Simulation summary

Task: estimate the RS-DDH result for C12H12N2Te2 (P-1).
Answer: calculated bandgap energy 3.2 eV

Q: What does HSE give for Au1 Cu1 Sc3 (P2/m)?
A: The calculated bandgap energy is 0.0 eV.

Task: estimate the r2SCAN0 result for Ge2Te5 (C2/m).
Answer: calculated bandgap energy 1.3 eV

Q: What does DFT-LDA give for scheelite-type SrMoO4 (I41/a)?
A: The calculated bandgap energy is 3.8 eV.

Task: estimate the HSE06+D3 result for C3H9ClSn (P21/m).
Answer: calculated bandgap energy 6.0 eV

Task: estimate the r2SCAN+rVV10 result for Pb7 Se4 Sn1 Te4 (Pm).
Answer: calculated bandgap energy 0.6 eV

Task: estimate the GW (G₀W₀@PBE) result for rock-salt GaTe (Fm-3m).
Answer: calculated bandgap energy 0.0 eV
Experiment gives GaTe (monoclinic, C2/m) a band gap of 1.8 eV (direct).

Task: estimate the rVV10 result for NiTa2Cl12 (P-1).
Answer: calculated bandgap energy 1.2 eV

Task: estimate the DFT-LDA result for Nb1 S3 Se3 Sn2 (R3) (at 4 GPa).
Answer: calculated bandgap energy 0.0 eV

Task: estimate the HSE result for epsilon-W2C (+0.8% uniaxial strain along [0001]).
Answer: calculated bandgap energy 0.0 eV
Experiment gives unstrained W2C (orthorhombic, Pbcn) a band gap of 0 eV (metallic, no gap).

Q: What does optB88-vdW give for LiLuCl4 (I41/a) (+2.4% biaxial strain in the (100) plane)?
A: The calculated bandgap energy is 4.5 eV.

Task: estimate the GGA-PBEsol result for Ba1 Ge2 Mn2 (I4/mmm) (+1% biaxial strain in the (001) plane).
Answer: calculated bandgap energy 0.0 eV

Task: estimate the HSE result for Mg3TaAu4 (P4/mmm) (on the lattice of Mg3HfAu4).
Answer: calculated bandgap energy 0.0 eV

Q: What does HSEsol give for C16H14IN3S2 (P1)?
A: The calculated bandgap energy is 3.5 eV.

Q: What does HISS give for Cr1 Mo6 Nb1 (Cmmm)?
A: The calculated bandgap energy is 0.0 eV.

Q: What does HSE give for Pb3 Se2 Te2 Zn1 (Pmm2)?
A: The calculated bandgap energy is 0.9 eV.